Simulation summary

| Crystal | Symmetry | System | Functional | Remark | Result |
|---|---|---|---|---|---|
| GeO2 | Pnma | (100) surface, 9.7 Å film | CHGNet 0.3.0 (machine-learned potential) | - | surface energy 0.85 J/m2 |
| Y2Ge | P31m | - | r2SCAN | - | lattice constant a 7.920 Å; lattice constant c 4.268 Å |
| Au2PdSn | I-4m2 | (100) surface, 6.1 Å film | HSE12s | - | work function 4.69 eV |
| In3Ga3Se5Te | P3m1 | thallium atom occupying an indium lattice site (site 3 of 3), sublattice concentration 1/9 | r2SCAN | - | calculated widest gap near the Fermi level 0.720 eV; calculated gap between filled and empty levels 0.720 eV |
| V3Co | Pm-3n | Ir substituting for V, 1 in 24 | r2SCAN | - | substitution energy -0.68 eV |
| ordered Hf0.5Zr0.25Ti0.25Si2 | C222 | neutral hafnium monovacancy, 24-site supercell | PBEsol | - | density of states within about 0.4 eV of the Fermi level 0.434 states/eV per atom |
| orthorhombic AgCNS | Pnnm | Sn substituting for Ag, 1 in 8 | AM05 | - | net spin moment of the cell 1 μB; largest spin moment on one atom 0.400 μB |
| LaAg2O4 | I41/a | - | MS0 | - | density of states within about 0.4 eV of the Fermi level 0.439 states/eV per atom |
| Pt3Cu4(100) slab | C2/m | film 5.2 angstroms in thickness | PET-OMAD-S (machine-learned potential) | - | surface energy 1.81 J/m2 |
| ordered In0.2Ga0.8As0.8Sb0.2(100) slab | Imm2 | film 8.3 angstroms in thickness | r2SCAN | - | electron affinity 3.95 eV |
| Ir2BiO6(11-20) slab | P-31m | film 10.6 angstroms in thickness | HSE06 | not the ground state | largest spin moment on one atom 0.767 μB |
| Pt5Al | P-62m | - | PET-OMat-S (machine-learned potential) | - | bulk modulus 221 GPa |